Calculations on InSbGeTe4 (space group R3m) with TASK yield a harmonic average of the effective mass of holes over crystal directions of 0.800 m_0.

Calculations on LaCu<sub>2</sub>GeSi (space group I4mm, No. 107) with AM05 yield a volume per atom of 17.1 Å^3/atom.

Calculations on Pb3S2Te (space group P-3m1) with HSE yield a computed E<sub>g</sub> of 0.98 eV.

Calculations on ordered Sr<sub>0.5</sub>Ca<sub>1.5</sub>HgGe (space group P-4m2, No. 115) with MACE-MPA-0 (machine-learned potential) yield a Hill shear modulus of 25.08 GPa, a modulus of elasticity (Hill average) of 61.26 GPa, a highest zone-center phonon frequency of the computed cell of 169.4 cm^-1, a Poisson's ratio ν<sub>H</sub> in the Hill approximation of 0.221, a polycrystalline longitudinal sound velocity of 3.468 km s⁻¹ and an aggregate shear-wave velocity V<sub>S</sub> of 2.074 km s⁻¹.

Calculations on LaLuAg<sub>2</sub>Cu<sub>2</sub>Zn<sub>6</sub> (space group Imm2, No. 44) with HSE yield a volume per atom of 17.9 Å^3/atom.

With HSE, we obtain for Be<sub>4</sub>S<sub>3</sub>O (space group P-43m, No. 215) a computed direct band gap of 3.522 eV.

With DFT-LDA, we obtain for CdIrF<sub>6</sub> (space group R-3, No. 148) a magnetization M of 0.12 μB per atom.

Calculations on ordered Cs<sub>0.5</sub>K<sub>0.5</sub>MgSb<sub>0.25</sub>As<sub>0.75</sub> (space group I4mm, No. 107) with PET-OMat-S (machine-learned potential) yield an enthalpy of formation of -0.63 eV atom⁻¹.

Calculations on MgCo<sub>5</sub> (space group P-62m, No. 189) with PET-OMat-S (machine-learned potential) yield a lowest zone-center optical phonon frequency (negative if imaginary) of 115.9 cm^-1.

With TASK, we obtain for Ge<sub>3</sub>SeTe<sub>2</sub> (space group P3m1, No. 156) a harmonic average of the effective mass of holes over crystal directions of 0.221 m_0.

With r2SCAN+D3(BJ), we obtain for ordered CaOBr<sub>0.75</sub>Cl<sub>0.25</sub> (space group Cm, No. 8) an enthalpy of formation of -2.37 eV atom⁻¹.

Calculations on NbVW<sub>2</sub> (space group Fm-3m, No. 225) with r²SCAN yield a mass density of 13.55 g cm⁻³, an average nearest-neighbour interatomic distance of 2.730 Å, a unit-cell parameter a of 6.306 Å and an average of the 8 shortest interatomic distances from the W site of 2.730 Å.

With SevenNet-l3i5 (machine-learned potential), we obtain for Nb2V3Fe (space group R-3m) (+1.5% biaxial strain in the (0001) plane) a strain-induced change in total energy of 4.181 meV/atom and an average in-plane normal stress (+ tensile, − compressive) of 3.046 GPa.

With PET-MAD-S 1.6 (machine-learned potential), we obtain for Pb<sub>5</sub>C<sub>4</sub>Ge (space group I-4, No. 82) a volume per atom of 21.1 Å^3/atom.

With HSE, we obtain for W<sub>2</sub>TiSiC<sub>4</sub> (space group P3m1, No. 156) a lowest zone-center optical phonon frequency (negative if imaginary) of 58.79 cm^-1.

With MACE-MPA-0 (machine-learned potential), we obtain for Ga3BiSe4Te2 (space group Cm) (remark: doubtful: it includes the strain energy of another functional's geometry) an enthalpy of formation of -0.39 eV atom⁻¹.

Calculations on SnSi<sub>4</sub>O<sub>9</sub> (space group C2, No. 5) with GGA-PBEsol yield a highest zone-center phonon frequency of the computed cell of 1067 cm^-1.

Calculations on NaCd<sub>2</sub>GaO<sub>4</sub> (space group I-42m, No. 121) with vdW-DF3-opt2 yield a harmonic average of the effective mass of holes over crystal directions of 0.571 m_0.

Calculations on C<sub>5</sub>Si<sub>3</sub> (space group Pm, No. 6) with r2SCAN+SOC (remark: doubtful: it includes the strain energy of another functional's geometry) yield an enthalpy of formation of 0.09 eV atom⁻¹.

Calculations on Al2In (space group Pmmn) with r2SCAN+rVV10 yield a density of states N(E) averaged over approximately E<sub>F</sub> ± 0.2 eV of 0.431 states/eV per atom.

With r²SCAN, we obtain for YAgTe<sub>2</sub> (space group P-3m1, No. 164) a lowest zone-center optical phonon frequency (negative if imaginary) of 45.03 cm^-1.

With HSE12, we obtain for Zr<sub>2</sub>S (space group P6<sub>3</sub>/mmc, No. 194) a lowest zone-center optical phonon frequency (negative if imaginary) of 92.11 cm^-1.

Calculations on trilithium tantalate (Li<sub>3</sub>TaO<sub>4</sub>) (space group C2/m, No. 12) with r²SCAN yield an enthalpy of formation of -2.65 eV atom⁻¹.

Calculations on BaSrAg2Ge6 (space group Amm2) with r²SCAN yield an enthalpy of formation of -0.31 eV atom⁻¹.